{"formula": "CsBr2", "sg": "C2/m", "xc": "DFT-r2SCAN", "average Cs-site bond length (9 nearest neighbors) [angstrom]": 3.808}